DFT results

[HISS] fluorine incorporated in place of oxygen in an amorphous oxide of In, Ga and Zn in the atomic ratio 1:1:2, at an O site originally bonded to Ga at 1.79 Å, Ga at 1.85 Å, Zn at 1.94 Å, Fermi level at the conduction band minimum, against ½F2 and ½O2 (remark: a learned potential made the glass; not checked against measurements; one site in one model): charged-state formation energy (q = +1) = 0.05 eV, charged-state formation energy (q = -1) = 1.09 eV
[r2SCAN+rVV10 on rescaled rev-vdW-DF2 geometries] Al in place of one Si atom in the top plane of the Si-terminated MnP-type RhSi(011) surface, axes b < a < c (remark: the same calculation in rev-vdW-DF2 missed its lab check on pure metals): substitution energy of Al for Si relative to bulk Al and bulk Si = 0.06 eV, energy change on moving the impurity to this site from an equivalent site 4.2 Å below the surface = -0.22 eV
[rev-vdW-DF2] Al(Me-amd)Cl2 adsorbed on Al/Sc-terminated Al3Sc(111), Me-amd: N,N'-dimethylacetamidinate (remark: a pose with a barely broken bond is lower; some starts fell apart, so it may be short-lived): change in zero-point vibrational energy (ZPVE) upon adsorption = 0.01 eV, change in work function due to adsorption of one adsorbate per 1.16 nm² = -0.41 eV, maximum harmonic vibrational wavenumber of the adsorbate = 3074 cm^-1
[RPA+rSE@PBEsol//r2SCAN+rVV10] AlCl₃ adsorbed at the bare (0001) face of β-Si₃N₄, coverage 0.67 per nm², intact (remark: not checked against measurements; counts from the monomer, though the vapour can be largely dimers; the surface is metastable, as it has a lower form; at best metastable, as a reacted form is lower in r2SCAN+rVV10): E_ads (negative for stable adsorption) = -3.97 eV
[LAK on r2SCAN geometries] amorphous InGaZnO₄ quenched at 3 K/ps, In atom (neighbours O at 2.05, 2.10, 2.15, 2.17 and 2.37 Å; nearest metal Ga at 3.03 Å; 4.1 Å from the defect) at an O vacancy holding one H (charge 0; as H on metal; the missing O was bonded to 1 In, 1 Ga and 1 Zn; nearest metals Zn at 1.7 Å, In at 2.0 Å, Ga at 2.4 Å, Ga at 3.4 Å and Ga at 3.6 Å) (remark: not checked against measurements; a learned potential made the glass; the isotropic part lacks core polarization; this form is never the stable one in HSE06): a_iso(¹¹⁵In) = 30.8 MHz, smallest-magnitude eigenvalue of the In-115 hyperfine matrix = 30.2 MHz, principal value of A(¹¹⁵In) with the second-largest magnitude = 30.4 MHz, largest-magnitude eigenvalue of the In-115 hyperfine matrix = 31.8 MHz
[LAK + Boltzmann transport with a constant mean free path] TaNiB₂ (Pnma, orthorhombic), r2SCAN structure, axes b < a < c (remark: the same calculation in r2SCAN missed its lab check; so anisotropic that a polycrystal's value can lie far from the mean): apparent carrier concentration from the magnitude of the mean Hall coefficient at 295 K = 1.15 ×10²² cm⁻³, μH(295 K) per nm of mean free path = 2.45 cm²/Vs
[harmonic transition-state theory on r2SCAN+rVV10//rev-vdW-DF2] AlH(CH₃)₂Cl* + Ti(CH₃)Cl₂* ⟶ Al(CH₃)₂Cl* + TiH(CH₃)Cl₂* step at the Al-terminated γ-TiAl (110) slab (remark: the same calculation in rev-vdW-DF2 missed its lab check on barriers; the saddle is only one stage's, and another may be higher; the barrier may be far too high, as the path may not begin at the reactant's lowest pose; the path may not begin at the reactant's pose; DFT didn't follow the whole path; the slab's lower magnetic state isn't used): log10 of the reverse rate constant in s⁻¹ at 300 °C, per site at unit coverages = 5.0
[r2SCAN ΔSCF on r2SCAN+rVV10 geometries] hydroxylated wurtzite ZnO(0001) surface with 5.6 OH per nm² in bridge sites, surface O atom (bonded to 2 Zn, and to Ga of the adsorbate; 0.2 Å above the adsorbate-free surface's top heavy atom) beside the adsorbed product of the step O-GaEt2* + H2O → O-GaEt(OH)* + C2H6 (earlier: GaEt3 binds at O-H and loses Et as C2H6), coverage 0.92 per nm² (remark: its lab check passed, but had no case like this; the slab has an unscreened polarization field; the product may have lower forms): screening component of the substrate-referenced oxygen 1s binding-energy shift = 0.19 eV
[r2SCAN on PBEsol geometries] NiAl (Pm-3m, cubic), randomly distributed Al vacancies, 6.1 per 100 lattice sites, or 12% of the Al sites: DOS at EF = 0.48 states/(eV atom)
[rev-vdW-DF2] Sn(NMe2)4 adsorbed on TiN(111), with a full layer of O in the places of the next N, and H on one O in three, coverage 1.08 per nm², intact (remark: not checked against measurements; an idealized termination; at best metastable, as a reacted form is lower in r2SCAN+rVV10): E_ads (negative for stable adsorption) = -0.71 eV
[r2SCAN-D4//ωB97X-D3(BJ)] gas-phase dissociative electron attachment e⁻ + Hf(MeCp) → Hf + MeCp⁻ (remark: not checked against measurements; an atom's spin-orbit lowering may be too small): Eth (thermochemical, 0 K) = 2.69 eV
[rev-vdW-DF2//r2SCAN+rVV10] mono-H-terminated Si(100)-(2×1) (one H bonded to each dimer atom), etch step (*Ge)2(*GeH)SiH + F2(g) → (*Ge)2SiHF + *GeHF (F2 breaking the Si-Ge dimer bond; Ge in place of three of the site's Si neighbours), 1.18 nm² cell (remark: not checked against measurements): reaction energy ΔEr from the isolated reactants to the product = -6.72 eV, ΔE_rxn (separated reactants → product, most favourable site found) = -6.86 eV
[transition-state theory on optB88-vdW//r2SCAN+rVV10] bare W(110) slab, reaction Mo(MeCp)(CO)2(NO) → O* + C8H7MoNO2* (Mo(MeCp)(CO)2(NO) = dicarbonyl(methylcyclopentadienyl)(nitrosyl)molybdenum) at a full inhibitor layer of acetic acid (bound by AcOH → C2H3O2* + ½ H2; 7.4 per nm²), 1.48 nm² cell, gas at 10 Pa (remark: not checked against measurements; from a constrained structure, not a true saddle; the inhibitors move aside, over an unknown barrier; with estimated vibrations): log10 k_fwd (k_fwd in s⁻¹, adsorbed reactant) at 250 °C = -30.0
[B2GP-PLYP-D3(BJ)//ωB97X-D3(BJ)] gaseous GeF4(py), name: tetrafluoro(pyridine)germanium (remark: not checked against measurements): vertical ionization potential = 10.93 eV, adiabatic ionization energy (cation is a weakly bound complex of fragments) = 9.79 eV, EA (vertical) = 0.47 eV, adiabatic electron affinity = 1.20 eV, vertical detachment energy of the anion = 1.75 eV
[rev-vdW-DF2//r2SCAN+rVV10] amorphous Al₂O₃ surface with an OH density of 7.2 nm⁻², reaction [C4H9O3P]H* + Hf(NMe2)4 → [C4H9O3P]Hf(NMe2)3* + HNMe2 (Hf(NMe2)4 = tetrakis(dimethylamido)hafnium) at a full inhibitor layer of butylphosphonic acid (bound by BuPO3H2 + OH* → PC4H10O3* + H2O; 5.4 per nm²), 1.11 nm² cell (remark: not checked against measurements; a chelated product may be lower; a product has no bond to the surface, and might desorb; one patch of a glass that a learned potential made; other bonds change too; the reference layer relaxed to a lower form; the slab has a lower form): reaction energy from the separated reactants to the adsorbed products = -0.81 eV, reaction energy to the fully separated products, referenced to the separated reactants = -0.21 eV
[LAK on r2SCAN geometries] Ga₂O₃ in the amorphous phase, O atom (neighbours Ga at 1.85 Å (which has 4 O), Ga at 1.94 Å (4 O), Ga at 1.98 Å (5 O); 3.49 Å from the defect) at an O vacancy (charge +1; the missing O was bonded to 3 Ga; nearest metals Ga at 1.9 Å, Ga at 2.3 Å, Ga at 2.9 Å, Ga at 3.2 Å and Ga at 3.5 Å) (remark: a learned potential made the glass; this form is never the stable one in HSE06): l = 0 component of the spin population in the atom's PAW augmentation sphere = 0.005 electrons, on-site p spin magnetisation within the PAW radius = 0.047 electrons
[rev-vdW-DF2//r2SCAN+rVV10] bare Ru(0001), reaction Hf(NEtMe)4 → Hf(NEtMe)3* + NEtMe* (Hf(NEtMe)4 = tetrakis(ethylmethylamido)hafnium) at a full inhibitor layer of ethanol (bound by EtOH → C2H5O* + ½ H2; 5.7 per nm²), less one molecule per cell,, 1.57 nm² cell (remark: not checked against measurements; from a constrained structure, not a true saddle; the inhibitors move aside, over an unknown barrier): ETS relative to the separated reactants = 0.62 eV, transition-state energy relative to the adsorbed state = 1.27 eV, increase in TS energy caused by the inhibitor, relative to the uninhibited surface, each at its best site = 2.94 eV
[rev-vdW-DF2] atomic Si adsorbate/Ni(111) system: shortest interfacial Si–Ni bond, adsorbate Si to surface Ni = 2.21 Å
[r2SCAN + Boltzmann transport] Li₂RhGa (F-43m, cubic) (remark: this method missed its lab check): resistivity due to electron-phonon scattering at 295 K = 8.14 uOhm cm, resistivity due to electron-phonon scattering at 373 K = 10.6 uOhm cm, resistivity due to electron-phonon scattering at 673 K = 19.8 uOhm cm
[DLPNO-CCSD(T)/CBS//B3LYP-D4 plus ωB97M-V/SMD solvation] Si(OCH₃)₃(CH₂CH₂CH₃) + H₂O → Si(OH)(OCH₃)₂(CH₂CH₂CH₃) + CH₃OH (in water), undissociated molecules at 1 mol/L in pure water, no explicit solvent (remark: checked against only a few measurements): reaction free energy at 25 °C = -8.0 kJ mol⁻¹
[HSE06 on r2SCAN+rVV10 geometries] free-standing (011) slab of polar orthorhombic (Pca21) ZrO₂ with 8 cation layers, polar axis c, with 1 × (O replaced by N on the positive face and H⁺ added on the negative face) per 38 Å² cell (remark: not checked against measurements; sensitive to the arrangement of H): E_vac(P+ face) − E_vac(P− face) = 0.27 eV
[rev-vdW-DF2//r2SCAN+rVV10] CuI(110) slab, reaction Cu* + TMEDA(g) → Cu(TMEDA)* (TMEDA = tetramethylethylenediamine) at a top Cu atom (originally bonded to 3 I), 1.52 nm² cell (remark: not checked against measurements; includes a rearrangement of the surface): reaction energy of ligand uptake = -1.14 eV
[ωB97M-V//PBE0-D3(BJ)] gas-phase reaction La(NMe2)3 → La(NMe2)2 + NMe2 (remark: not checked against measurements): enthalpy of bond dissociation at 298 K = 336.9 kJ mol⁻¹, Gibbs free energy of reaction at 298 K and 1 bar = 282 kJ mol⁻¹, Gibbs free energy of reaction at 500 K and 1 bar = 243 kJ mol⁻¹, Gibbs free energy of reaction at 700 K and 1 bar = 204 kJ mol⁻¹
[r2SCAN+rVV10] rutile TiO₂ with 2 Al_Ti and 1 V_O per 8-f.u. cell, lowest arrangement found, (110) film clamped to the lattice of RuO2, space group Cm, the ideal rutile cell's axes a ≤ b (remark: this method missed its lab check; the cell is polar, so this may be a frozen ferroelectric's response; r2SCAN+rVV10 missed a lab check of how strain shifts anatase's soft mode; undoped rutile TiO2 comes out much too soft): a-axis soft-mode frequency = 257 cm^-1, soft-mode frequency along the b axis = 257 cm^-1, c-axis soft-mode frequency = 135 cm^-1, relative weight of the soft mode in the phonon part of the permittivity (E ∥ a) = 0.19, soft-mode dielectric strength normalised to the sum over all polar phonons (E ∥ b) = 0.19, soft-mode fraction of the ionic dielectric constant along c = 0.22